DFT results

Calculations on RbCdGeAs₂ (P1̄) with r²SCAN+rVV10 with the gap of HSE06, with independent particles yield a highest principal refractive index n_max (λ → ∞) of 3.16 and an E0 (Wemple-DiDomenico model) of 3.7 eV. Calculations on Cd₂SbAs₂I (C2/c) with r²SCAN+rVV10 yield a cell volume per atom of 28.9 Å3/atom. Calculations on Ag₂ZnSnTe₃Se (Cm) with HSE yield a calculated Eg^dir of 0.39 eV. With r²SCAN, we obtain for an AcGe₂(1 0 5) slab (I4₁/amd) an electron work function of 3.47 eV. With r²SCAN, we obtain for a Li₂CuSb(1 1 0) slab (F4̄3m) an ionization energy of 3.38 eV. Calculations on TiNb₂C₃ (C2/m) with r²SCAN yield a G of 212.2 GPa and an elastic modulus (E) of 514 GPa. Calculations on AgAuZn₂ (Fm3̄m) with r²SCAN yield a ΔHf of -0.16 eV/atom. Calculations on BiCuO₂ (P2₁/m) with rev-vdW-DF2 yield a calculated Eg of 0.82 eV. Calculations on a (1 1 0)-oriented surface of ScSi (scandium monosilicide) (Pnma) with r²SCAN yield an electron work function of 3.79 eV. With r²SCAN0, we obtain for Sr₂SiO₄ (distrontium silicate) (Cmc2₁) a net magnetization of 0.00 μB/atom. Calculations on Ca7In3N2 (Cmmm) with r²SCAN yield a bulk modulus B0 of 48 GPa. With r²SCAN, we obtain for KPd2Pb2 (C2/m) a bulk modulus B0 of 41 GPa. Calculations on c-boron monoarsenide with ensemble Monte Carlo (on r²SCAN's valleys corrected by HSE06) (remark: with couplings borrowed from higher states) yield a drop in electron drift velocity from its peak to its value at twice the peak field of 5 %, an electron vd,max of 1.04 10⁷ cm/s, an applied field needed to bring electrons to 90% of their highest drift velocity of 32 kV/cm, an electron drift mobility in the field direction from Monte Carlo simulation of 1100 cm²/Vs, an electron ⟨E⟩ at 100 kV/cm of 0.321 eV and an electron ⟨v⟩ over the first 50 nm travelled at F = 100 kV/cm of 1.46 10⁷ cm/s. With r²SCAN+rVV10, we obtain for TlBS₂ (R3̄c) a ΔHf of -0.53 eV/atom. With HSE, we obtain for defect chalcopyrite zinc gallium telluride a valence-band Nv*K* at the HSE06 level of 1.1, a minimum effective mass of holes over all directions at the HSE06 level of 0.52 mₑ, a largest principal hole effective mass (HSE06) of 0.53 mₑ, a smallest HSE06-calculated vertical energy distance from the hole band to the next band near the VB edge of 0.03 eV, an assured hole Fermi surface complexity factor (HSE06) of 1.1 and an assured m*_DOS,h (HSE06) of 0.57 mₑ. Calculations on PtTe (R3̄m) with r²SCAN+D4 yield a ρ_calc of 11.63 g/cm^3, a formation energy ΔEcp relative to the most competing phases of -6 meV/atom and a Fermi-level density of states of 0.44 per eV per atom. Calculations on chalcopyrite lithium selenoindate with PBEsol, with HSE06's band energies yield a relative contribution of acoustic phonons to the resistivity for conduction electrons, to the nearest 5 per cent of 0.00 %, an electron momentum relaxation time of 34 fs, a best-axis electron mobility from a full-matrix-element calculation of 240 cm²/Vs, an n-type Seebeck coefficient magnitude predicted by that model for 10¹⁸ carriers/cm³ of 290 uV/K, a conduction-band density-of-states mass from the HSE06 band structure of 0.25 mₑ and a μe ⊥ c (tetragonal, trigonal or hexagonal) of 240 cm²/Vs. With r²SCAN, we obtain for ScNi₄Sn (F4̄3m) a current spin polarisation (positive for majority spin) of 0.00 %, a minimum plasma energy ħω_p over all directions of 2.97 eV, a largest plasma energy ħω_p along any direction of 2.97 eV, a ρλ figure of merit of 15.6 10⁻¹⁶ Ω m², a ρλ figure of merit along the optimum axis of 15.6 10⁻¹⁶ Ω m² and a highest ρλ among the transport axes of 15.6 10⁻¹⁶ Ω m². Calculations on SnNb₂O₆ (tin niobate) (C2/c) with HSE06, with a core hole and no reference yield a mean O 1s core-level binding energy from HSE06 core-hole calculations of 528.17 eV. Calculations on HgBeSe₂ (I4̄2d) with HSE yield a ΔHf of -0.60 eV/atom. Calculations on Bi24V2O41 (P222) with r²SCAN yield a G of 28 GPa and an elastic modulus (E) of 73 GPa. With r²SCAN, we obtain for Ho₂Ir₂Si (Immm) a minimum plasma energy ħω_p over all directions of 2.88 eV, a largest plasma energy ħω_p along any direction of 6.34 eV, an ωp (E ∥ a) of 6.34 eV, an ωp,b of 2.88 eV, an unscreened plasma frequency along c of 3.22 eV and a root-mean-square band velocity at EF of 4.62 10⁵ m/s. Calculations on Zn₃MoN₄ (Pmn2₁) with r²SCAN yield a G of 64 GPa and an elastic modulus (E) of 170 GPa. Calculations on Al₂CS (P3̄m1) (temperature: 900, bands: hse06, carriers: holes, doping: 19) with perturbation theory (r²SCAN) yield an electronic dielectric constant supplied to AMSET of 5.3. Calculations on TlSn2Se3 (Immm) with r²SCAN+rVV10 yield a net magnetization of 0.00 μB/atom. With G0W0@r²SCAN, we obtain for YSCl (Pmmn) a G0W0 onset of fast impact ionisation for electrons of 7.37 eV, a calculated G₀W₀ bandgap Eg entering the impact ionisation rates of 4.78 eV, a G0W0 onset energy for rapid impact ionization by hot holes of 11.1 eV and a hot-electron lifetime 15 eV above the conduction band edge (G0W0) of 0.78 fs. Calculations on ordered AgCd₀.₅Zn₁.₅InS₄ (P1) with r²SCAN yield a bulk modulus B0 of 65 GPa. Calculations on CuCrO₄ (cupric chromate) (P1̄) with r²SCAN+U yield a calculated Eg of 1.88 eV. With HSE, we obtain for scheelite-type calcium molybdenum oxide a net magnetization of 0.00 μB/atom. With r²SCAN+rVV10, we obtain for ZnSbAs (R3m) a G of 19 GPa and an elastic modulus (E) of 52 GPa. Calculations on Rb₂GeTeO₆ (R3) with r²SCAN yield a cell volume per atom of 15.5 Å3/atom. Calculations on Nb₂Cr₂C₃ (Cmcm) with r²SCAN yield a ΔHf of -0.19 eV/atom.